First-principles data

DFT (r2SCAN) run on monoclinic LaMo2SbO9(010) surface (C2/c, monoclinic), terminated by 2 Sb over 2 O, 2 O and 6 O finished: perpendicular relaxation of the outermost antimony atoms away from the slab's central plane = -0.17 Å
r2SCAN+rVV10 run on MnPSe3 (R-3), (10-11) surface, ending in Se over Mn, Se, Se and P finished: perpendicular relaxation of the outermost selenium atoms away from the slab's central plane = 0.03 Å
DFT (r2SCAN) run on tetragonal BaRhN(101) surface (P4_2/mmc, tetragonal), terminated by a half-occupied layer of Rh over Ba finished: perpendicular relaxation of the outermost rhodium atoms away from the slab's central plane = -0.21 Å
r2SCAN+rVV10 run on wurtz-stannite AgCd2GaSe4(110) surface, terminated by Ag over Se finished: perpendicular relaxation of the outermost silver atoms away from the slab's central plane = -0.67 Å
DFT (r2SCAN) run on antiperovskite manganese nickel nitride(110) surface, terminated by a half-occupied layer of Mn over MnNiN finished: perpendicular relaxation of the outermost manganese atoms away from the slab's central plane = -0.36 Å
DFT (r2SCAN) run on monoclinic ordered Hg0.5Cd0.5O(11-1) surface (C2/m, monoclinic), terminated by O over HgCd finished: perpendicular relaxation of the outermost oxygen atoms away from the slab's central plane = -0.14 Å
r2SCAN+rVV10 run on cubic ordered Mg0.75Zn0.25Te(100) surface (P-43m, cubic), terminated by a half-occupied layer of Mg over 2 Te finished: perpendicular relaxation of the outermost magnesium atoms away from the slab's central plane = -2.54 Å
r2SCAN+rVV10 run on hexagonal strontium oxide chloride(10-10) surface (P6_3mc, hexagonal), terminated by Cl over 2 Cl finished: perpendicular relaxation of the outermost chlorine atoms away from the slab's central plane = 0.03 Å